DFT results

PtPdSe2S2, two-dimensional crystal, +1.5% uniaxial strain along a shortest lattice vector; PBE; calculated band gap: 1.21 eV
monoclinic Ta2Nb2AsP3 [Cm], +1.2% biaxial strain in the (010) plane; PBEsol; calculated band gap: 0.00 eV
LiNbO3-type ZnSnO3 [R3c]; HSE06@PBE; calculated band gap: 3.04 eV; vs experiment: band gap 3.4 eV
L12 Pd3Au; PBE; calculated band gap: 0.00 eV
hexagonal MgTe (magnesium telluride) [P6422]; GLLB-SC; calculated band gap: 3.53 eV; vs experiment: MgTe (phase not stated): band gap 3.49 eV
NaLi5Bi2 [P3m1]; HSE06; calculated band gap: 1.00 eV
trigonal TaHfN2 [P3m1]; r2SCAN; calculated band gap: 0.00 eV
monoclinic ordered Ge1.5Si1.5N4 [Cc], -1% biaxial strain in the (100) plane; HSE06@PBE; calculated band gap: 4.63 eV